Calculated properties

Compound; Space group; Case; Theory; Remark; Adsorption energy per N atom (against ½ N2, negative if bound, without zero-point energy) [eV]
nickel monoaluminide (NiAl); Pm-3m; free-standing (100) nanofilm (thickness 1.29 nm), 9-atomic-layer slab, Al termination on both surfaces, ordered N overlayer adsorbed on the upper one at a coverage of 6.1 atoms/nm²; PBEsol on rescaled r2SCAN geometries; not checked against measurements; -1.24
ruthenium metal (Ru); P63/mmc; free-standing (0001) nanofilm (thickness 2.99 nm), 14 layers of atoms, upper face decorated with ordered nitrogen adatoms at an areal density of 7.9 nm⁻²; RPBE on rescaled r2SCAN geometries; not checked against measurements; -0.29